Relaxed structures from a DFT study of Mg on Al's site at the P core of the 30° Shockley partial in AlP (F-43m)

They can include metastable forms and reference structures, such as a clean host or a free molecule. Learned potentials proposed many of the starting structures, and made any amorphous part.

The defect in the dipole's cell (Al287MgP288, charge -2, net moment 1 μB), relaxed in r2SCAN:
576
Lattice="20.7067 -18.9869 0.9243 19.6401 18.9869 -0.847 0 0 15.4947" pbc="T T T"
P 12.064 9.079 -0.364
Al 27.746 9.873 -0.304
P 16.603 5.923 -0.203
P 23.324 5.914 -0.172
Al 18.843 6.704 -0.17
Al 25.554 6.702 -0.226
P 18.816 9.073 -0.182
P 25.522 9.067 -0.228
Al 14.317 9.862 -0.247
Al 21.054 9.858 -0.176
P 14.343 12.239 -0.223
Al 23.286 13.014 -0.169
Al 23.392 3.546 -0.118
P 21.052 12.225 -0.14
Al 16.593 13.027 -0.148
P 16.653 15.398 -0.059
P 23.299 15.373 -0.094
Al 21.289 0.387 0.022
Al 18.904 16.205 -0.035
P 12.564 -0.446 0.059
Al 12.552 -2.819 0.244
Al 25.946 -2.76 0.215
P 28.294 -6.702 0.369
Al 10.368 -6.097 0.429
P 10.406 -3.784 0.418
P 30.559 -3.471 0.36
Al 30.54 -5.867 0.457
P 8.103 -6.765 0.575
Al 5.879 -2.805 0.669
Al 32.83 -2.723 0.794
P 5.912 -0.476 0.788
Al 3.799 0.397 0.927
P 39.78 -0.407 1.038
Al 37.572 0.395 1.096
P 32.998 -0.367 1.18
P 4.105 2.768 1.183
Al 6.397 3.541 1.29
P 6.419 5.93 1.333
Al 33.313 3.612 1.419
P 9.318 -0.621 1.51
P 33.354 5.974 1.457
Al 8.682 6.686 1.503
P 11.034 2.714 1.613
P 31.085 2.919 1.571
P 13.22 5.921 1.645
Al 28.886 6.759 1.598
P 28.873 9.114 1.615
Al 10.941 9.901 1.55
Al 13.264 3.543 1.716
P 26.675 5.925 1.706
Al 15.464 6.705 1.722
P 15.451 9.08 1.701
Al 24.41 9.864 1.718
P 29.001 -0.419 1.848
P 17.804 2.762 1.818
P 24.513 2.757 1.825
Al 20.036 3.548 1.831
Al 26.734 3.553 1.759
P 19.971 5.917 1.774
Al 22.205 6.705 1.765
P 22.176 9.073 1.756
Al 17.696 9.865 1.754
P 17.71 12.237 1.79
P 24.405 12.229 1.751
Al 19.952 13.031 1.807
Al 11.38 0.362 1.911
Al 24.648 0.388 1.934
P 19.999 15.401 1.892
Al 22.242 16.21 1.872
P 15.744 -0.398 1.999
P 22.426 -0.406 1.965
Al 17.954 0.395 1.967
P 18.086 -16.215 2.133
Al 20.324 -15.419 2.101
P 20.329 -3.559 2.099
Al 15.852 -2.768 2.115
Al 22.562 -2.773 2.104
P 20.391 -13.043 2.172
Al 22.637 -12.258 2.186
Al 15.94 -12.237 2.226
P 15.944 -9.87 2.248
P 22.656 -9.881 2.205
Al 18.175 -9.085 2.204
Al 24.901 -9.095 2.25
P 18.153 -6.715 2.184
P 24.891 -6.72 2.216
Al 20.386 -5.929 2.169
P 13.642 -3.577 2.201
P 27.094 -3.557 2.19
Al 29.334 -2.733 2.227
Al 31.059 0.644 2.171
Al 13.678 -5.944 2.252
Al 27.137 -5.928 2.283
Al 9.242 -2.887 2.256
P 29.409 -9.905 2.38
Al 11.476 -9.12 2.369
P 11.466 -6.768 2.389
P 31.667 -6.694 2.424
Al 6.992 -5.949 2.524
Al 33.928 -5.936 2.628
P 7 -3.592 2.579
P 33.979 -3.564 2.715
Mg 7.273 0.379 2.713
Al 36.25 -2.782 2.81
P 2.728 -0.403 2.877
Al 0.53 0.4 2.928
P 36.454 -0.414 3.011
Al 34.237 0.363 3.106
P 7.575 2.823 3.223
P 34.389 2.754 3.321
Al 32.241 6.747 3.413
Al 9.826 3.502 3.486
Al 30.033 3.68 3.543
P 9.842 5.898 3.463
P 29.995 6.028 3.53
P 12.076 9.099 3.51
Al 12.076 6.712 3.562
Al 25.557 6.715 3.646
P 25.529 9.082 3.645
Al 14.323 9.878 3.627
Al 27.755 9.892 3.564
P 14.416 2.76 3.689
P 27.855 2.758 3.687
Al 16.657 3.546 3.738
P 16.6 5.918 3.673
P 23.329 5.919 3.7
Al 18.841 6.703 3.705
P 18.82 9.074 3.692
Al 21.059 9.865 3.697
P 21.067 12.235 3.733
P 14.342 12.254 3.654
Al 16.592 13.034 3.729
Al 23.304 13.034 3.703
Al 27.964 0.372 3.819
P 21.165 2.758 3.778
Al 23.39 3.549 3.754
P 16.644 15.405 3.823
P 23.349 15.399 3.779
Al 18.895 16.207 3.842
P 19.086 -0.402 3.906
P 25.741 -0.406 3.9
Al 14.56 0.394 3.899
Al 21.301 0.389 3.89
P 21.431 -16.21 4.029
Al 23.692 -15.427 4.044
Al 19.199 -2.77 4.026
P 12.334 -0.41 3.963
Al 16.972 -15.425 4.083
P 17.04 -13.046 4.149
P 23.755 -13.045 4.122
Al 19.275 -12.254 4.115
P 19.291 -9.878 4.139
Al 21.53 -9.092 4.138
P 21.513 -6.719 4.114
Al 17.03 -5.929 4.121
Al 23.754 -5.933 4.14
P 16.977 -3.561 4.055
P 23.699 -3.563 4.062
Al 12.491 -2.776 4.118
Al 25.939 -2.766 4.096
Al 26.01 -12.261 4.191
P 26.035 -9.876 4.198
Al 14.827 -9.087 4.194
P 14.806 -6.723 4.181
P 28.298 -6.698 4.243
P 30.571 -3.46 4.229
P 12.604 -9.886 4.284
Al 28.287 -9.089 4.296
Al 10.319 -5.927 4.304
Al 30.544 -5.861 4.329
P 10.275 -3.548 4.285
P 8.101 -6.737 4.442
Al 5.943 -2.756 4.582
Al 32.864 -2.751 4.657
P 6.08 -0.419 4.768
Al 3.907 0.391 4.813
Al 31.122 0.644 4.764
P 39.74 -0.404 4.922
Al 37.53 0.396 4.984
P 4.117 2.774 5.047
P 33.186 -0.429 5.075
Al 6.4 3.562 5.117
P 6.423 5.944 5.218
Al 33.336 3.619 5.282
P 33.362 5.979 5.331
Al 8.688 6.689 5.37
Al 10.943 9.903 5.425
P 11.007 2.719 5.488
P 31.128 2.9 5.457
P 13.215 5.914 5.522
Al 28.882 6.772 5.48
P 28.87 9.126 5.489
Al 13.248 3.532 5.599
Al 26.725 3.558 5.61
P 19.971 5.916 5.648
P 26.672 5.93 5.575
Al 15.46 6.702 5.597
Al 22.205 6.703 5.638
P 15.451 9.078 5.573
P 22.175 9.071 5.63
Al 17.696 9.864 5.627
Al 24.408 9.861 5.592
P 24.4 12.223 5.628
P 17.804 2.761 5.692
P 24.505 2.759 5.694
Al 20.035 3.546 5.705
P 17.714 12.236 5.661
Al 19.956 13.032 5.677
Al 22.249 16.216 5.732
P 15.732 -0.4 5.83
P 22.404 -0.408 5.846
P 29.18 -0.356 5.753
Al 17.945 0.393 5.819
Al 24.618 0.389 5.817
P 20.007 15.403 5.759
Al 11.214 0.376 5.919
P 18.075 -16.215 6.006
Al 20.316 -15.418 5.972
P 20.389 -13.042 6.045
Al 20.385 -5.93 6.045
P 13.625 -3.571 6.048
P 20.325 -3.561 5.977
Al 15.838 -2.768 5.977
Al 22.557 -2.774 5.98
Al 22.635 -12.253 6.056
Al 15.946 -12.233 6.099
P 15.946 -9.866 6.124
P 22.658 -9.876 6.078
Al 18.176 -9.083 6.08
Al 24.905 -9.089 6.124
P 18.152 -6.714 6.061
P 24.9 -6.711 6.09
Al 13.672 -5.936 6.115
P 27.119 -3.537 6.061
Al 29.364 -2.697 6.101
Al 11.469 -9.102 6.218
P 11.454 -6.745 6.21
Al 27.148 -5.914 6.157
P 29.412 -9.903 6.255
P 31.666 -6.691 6.299
Al 9.209 -2.846 6.324
Al 6.989 -5.972 6.407
Al 33.925 -5.934 6.512
P 6.992 -3.627 6.485
P 33.97 -3.561 6.612
Al 36.239 -2.774 6.694
P 9.237 -0.557 6.704
P 2.727 -0.394 6.719
Al 7.129 0.383 6.729
Al 0.531 0.405 6.782
P 36.419 -0.404 6.921
Al 34.203 0.413 7.039
P 7.502 2.742 7.075
P 34.394 2.784 7.205
P 9.812 5.862 7.339
Al 32.236 6.755 7.281
Al 9.798 3.455 7.364
Al 30.009 3.635 7.391
P 30 5.996 7.392
Al 12.056 6.69 7.434
P 12.066 9.082 7.384
Al 27.748 9.88 7.442
P 16.603 5.923 7.547
Al 25.554 6.704 7.521
P 25.524 9.071 7.519
Al 14.318 9.864 7.5
P 14.345 12.241 7.525
Al 27.984 0.416 7.636
P 14.428 2.758 7.562
P 27.824 2.781 7.55
Al 23.391 3.546 7.63
Al 16.66 3.552 7.611
P 23.324 5.915 7.575
Al 18.842 6.706 7.579
P 18.82 9.076 7.566
Al 21.059 9.866 7.571
P 21.063 12.236 7.607
Al 16.595 13.029 7.6
Al 23.299 13.033 7.577
P 25.766 -0.398 7.746
P 21.163 2.755 7.654
P 16.656 15.4 7.689
P 23.329 15.401 7.654
Al 18.909 16.206 7.712
P 12.467 -0.421 7.819
P 19.057 -0.401 7.781
Al 14.641 0.391 7.771
Al 21.28 0.386 7.768
P 21.431 -16.206 7.897
Al 23.691 -15.419 7.903
P 16.96 -3.556 7.925
P 23.707 -3.559 7.932
Al 19.186 -2.769 7.898
Al 16.981 -15.418 7.962
P 17.044 -13.042 8.024
P 23.753 -13.04 7.993
Al 19.279 -12.252 7.99
P 19.295 -9.878 8.012
Al 21.534 -9.092 8.012
P 21.518 -6.718 7.986
Al 17.02 -5.926 7.993
Al 23.758 -5.931 8.012
Al 12.515 -2.79 7.995
Al 25.947 -2.759 7.962
Al 26.007 -12.255 8.066
P 12.587 -9.867 8.15
P 26.033 -9.873 8.076
Al 14.818 -9.083 8.066
P 14.792 -6.715 8.052
P 28.295 -6.701 8.118
P 30.559 -3.471 8.108
Al 28.286 -9.091 8.17
Al 10.356 -6.028 8.187
Al 30.54 -5.866 8.205
P 10.356 -3.705 8.185
P 8.107 -6.759 8.32
Al 5.919 -2.766 8.441
Al 32.829 -2.722 8.541
P 5.981 -0.396 8.638
Al 3.81 0.411 8.687
P 39.781 -0.406 8.794
Al 37.572 0.395 8.847
P 32.996 -0.367 8.926
P 4.085 2.78 8.923
Al 6.37 3.538 8.998
P 6.418 5.923 9.088
Al 33.313 3.612 9.163
P 33.354 5.973 9.199
Al 8.682 6.677 9.246
P 31.085 2.919 9.317
Al 28.888 6.759 9.344
Al 10.94 9.895 9.299
P 11.02 2.71 9.356
P 13.213 5.914 9.393
P 15.449 9.077 9.448
P 28.874 9.113 9.359
Al 13.254 3.534 9.464
Al 26.734 3.553 9.505
P 19.968 5.915 9.522
P 26.676 5.924 9.451
Al 15.459 6.701 9.47
Al 22.202 6.703 9.512
P 22.173 9.071 9.504
Al 17.694 9.864 9.501
Al 24.406 9.859 9.465
P 17.711 12.237 9.537
P 24.399 12.223 9.499
P 29.001 -0.42 9.595
P 17.799 2.76 9.567
P 24.513 2.757 9.571
Al 20.032 3.546 9.579
Al 19.954 13.032 9.554
P 20.005 15.403 9.639
Al 22.249 16.21 9.616
P 9.193 -0.578 9.681
P 15.721 -0.399 9.747
P 22.426 -0.406 9.707
Al 11.289 0.36 9.716
Al 17.936 0.393 9.712
Al 24.648 0.388 9.678
Al 20.324 -15.418 9.847
P 20.328 -3.561 9.842
Al 22.561 -2.773 9.849
P 18.086 -16.215 9.881
P 20.39 -13.043 9.92
Al 22.635 -12.257 9.933
Al 18.175 -9.085 9.949
P 18.153 -6.716 9.926
Al 20.386 -5.93 9.914
P 13.626 -3.567 9.943
P 27.094 -3.557 9.937
Al 15.839 -2.767 9.862
Al 31.058 0.645 9.918
Al 15.94 -12.238 9.971
P 15.944 -9.87 9.99
P 22.655 -9.88 9.954
Al 24.9 -9.093 10.001
P 24.891 -6.718 9.966
Al 13.672 -5.935 9.999
Al 27.137 -5.928 10.032
Al 29.334 -2.733 9.975
P 29.408 -9.912 10.13
Al 11.472 -9.108 10.112
P 11.458 -6.752 10.132
Al 9.214 -2.857 10.093
P 31.666 -6.698 10.172
Al 6.987 -5.975 10.27
P 6.995 -3.625 10.336
Al 33.926 -5.939 10.376
P 33.978 -3.566 10.462
Al 7.247 0.38 10.517
Al 36.248 -2.783 10.556
P 2.741 -0.402 10.631
Al 0.534 0.401 10.681
P 36.448 -0.415 10.757
Al 34.233 0.363 10.853
P 7.522 2.732 10.94
P 34.388 2.755 11.067
Al 9.811 3.447 11.231
P 9.816 5.853 11.214
Al 32.242 6.743 11.154
Al 30.032 3.679 11.29
P 29.994 6.027 11.276
Al 12.057 6.684 11.309
P 12.064 9.077 11.258
Al 27.756 9.877 11.311
P 14.41 2.75 11.437
P 27.854 2.758 11.433
P 16.596 5.913 11.421
P 23.328 5.917 11.446
Al 25.557 6.711 11.392
P 18.818 9.072 11.439
P 25.528 9.076 11.391
Al 14.314 9.865 11.374
Al 21.057 9.864 11.445
P 14.336 12.244 11.4
P 21.166 2.756 11.523
Al 16.652 3.541 11.486
Al 23.39 3.548 11.5
Al 18.837 6.701 11.453
P 21.066 12.235 11.481
Al 16.587 13.028 11.475
Al 23.304 13.032 11.452
P 23.348 15.403 11.531
P 19.092 -0.404 11.641
P 25.74 -0.406 11.646
Al 21.304 0.388 11.631
Al 27.963 0.371 11.566
P 16.64 15.401 11.568
Al 18.891 16.204 11.586
Al 14.556 0.384 11.664
P 21.429 -16.21 11.779
Al 16.971 -15.424 11.83
Al 23.685 -15.422 11.793
P 16.98 -3.565 11.794
P 23.698 -3.562 11.808
Al 19.201 -2.772 11.769
Al 25.938 -2.766 11.842
P 12.326 -0.416 11.751
P 17.039 -13.046 11.895
P 23.752 -13.044 11.872
Al 19.274 -12.254 11.863
Al 26.007 -12.266 11.94
P 19.29 -9.878 11.885
P 26.034 -9.881 11.948
Al 14.828 -9.091 11.937
Al 21.529 -9.092 11.886
P 14.808 -6.727 11.919
P 21.512 -6.719 11.861
Al 17.032 -5.932 11.864
Al 23.753 -5.932 11.887
Al 12.495 -2.78 11.878
P 12.606 -9.892 12.019
Al 28.286 -9.093 12.044
P 28.297 -6.701 11.991
P 30.57 -3.462 11.977
Al 10.324 -5.948 12.07
Al 30.543 -5.864 12.077
P 10.284 -3.573 12.078
P 8.104 -6.755 12.188
Al 5.954 -2.791 12.311
Al 32.862 -2.752 12.404
P 6.151 -0.418 12.458
Al 31.12 0.644 12.51
Al 3.921 0.389 12.56
P 39.73 -0.406 12.662
Al 37.522 0.396 12.728
P 33.183 -0.43 12.822
P 4.109 2.765 12.798
Al 6.384 3.531 12.878
Al 33.336 3.618 13.029
P 6.424 5.916 12.958
P 33.361 5.978 13.076
Al 8.684 6.677 13.12
P 10.985 2.675 13.249
P 31.126 2.9 13.204
Al 28.881 6.765 13.228
P 28.87 9.117 13.239
Al 10.939 9.896 13.172
Al 13.239 3.511 13.345
P 13.202 5.895 13.27
P 26.671 5.926 13.322
Al 15.451 6.691 13.343
P 15.444 9.068 13.319
Al 24.406 9.852 13.338
P 17.808 2.761 13.436
P 24.505 2.757 13.441
Al 26.725 3.555 13.357
P 19.971 5.915 13.394
Al 22.205 6.7 13.384
P 22.172 9.067 13.377
Al 17.69 9.858 13.373
P 17.708 12.231 13.407
P 24.395 12.214 13.376
Al 19.95 13.027 13.424
P 29.178 -0.356 13.5
Al 20.039 3.546 13.451
P 19.997 15.398 13.504
Al 22.237 16.211 13.483
P 15.77 -0.408 13.566
P 22.405 -0.408 13.591
Al 17.972 0.394 13.559
Al 24.619 0.388 13.563
Al 20.315 -15.418 13.723
P 20.326 -3.561 13.721
Al 15.856 -2.775 13.722
Al 22.557 -2.774 13.726
Al 11.244 0.344 13.744
P 18.073 -16.215 13.754
P 20.386 -13.042 13.793
Al 22.632 -12.254 13.808
Al 15.945 -12.234 13.846
P 22.656 -9.877 13.826
Al 18.176 -9.084 13.826
P 18.152 -6.715 13.806
P 24.898 -6.711 13.837
Al 20.385 -5.93 13.791
P 13.647 -3.588 13.789
P 27.117 -3.537 13.808
Al 29.363 -2.697 13.848
P 15.945 -9.867 13.87
Al 24.902 -9.089 13.871
Al 13.684 -5.954 13.86
Al 27.146 -5.914 13.903
P 29.408 -9.914 14.002
Al 11.477 -9.132 13.961
P 11.473 -6.784 13.952
P 31.664 -6.698 14.046
Al 6.988 -6 14.147
Al 9.213 -2.924 14.112
P 6.985 -3.654 14.224
Al 33.923 -5.938 14.259
P 33.968 -3.564 14.358
Al 36.236 -2.776 14.44
P 2.717 -0.399 14.447
Al 0.523 0.404 14.514
Al 7.113 0.371 14.5
P 36.416 -0.406 14.667
P 9.237 -0.618 14.754
Al 34.2 0.413 14.786
P 7.505 2.727 14.832
P 34.392 2.785 14.953
Al 32.237 6.746 15.031
Al 9.801 3.455 15.125
Al 30.008 3.633 15.14
P 9.81 5.859 15.09
P 30 5.994 15.142
Al 12.055 6.687 15.184
P 14.436 2.759 15.306
P 27.823 2.779 15.298
Al 27.983 0.416 15.384
P 21.165 2.755 15.401
Al 16.668 3.554 15.355
P 19.069 -0.401 15.529
P 25.765 -0.398 15.494
Al 14.711 0.401 15.501
P 21.433 -16.209 15.646
Al 19.194 -2.769 15.646
Al 16.979 -15.418 15.711
Al 23.696 -15.427 15.669
P 23.753 -13.047 15.74
Al 19.277 -12.252 15.739
P 21.517 -6.717 15.734
Al 17.025 -5.929 15.742
P 16.97 -3.56 15.675
P 23.706 -3.559 15.68
P 17.042 -13.041 15.772
Al 26.007 -12.264 15.81
P 19.293 -9.877 15.76
P 26.033 -9.88 15.817
Al 14.82 -9.089 15.815
Al 21.532 -9.091 15.76
P 14.798 -6.722 15.801
Al 23.757 -5.93 15.759
P 12.591 -9.878 15.901
Al 28.284 -9.092 15.915
